First-principles data

Within optB88-vdW//r2SCAN+rVV10, the reaction O-[C2H6ClSi]* + MoO2Cl2 → O-MoOCl2(O[C2H6ClSi])* at a full inhibitor layer of dichlorodimethylsilane (bound by SiMe2Cl2 + H* → SiC2H6Cl* + HCl; 2.8 per nm²) on amorphous SiO2 surface bearing 4.1 OH groups per nm² (1.45 nm² cell) (remark: not checked against measurements; one patch of a glass that a learned potential made; the slab has a lower form) is found to have a transition-state energy (relative to the separated reactants) of 1.06 eV, an activation barrier (from the adsorbed state) of 1.61 eV and a reaction energy (from the separated reactants to the adsorbed products) of -0.42 eV.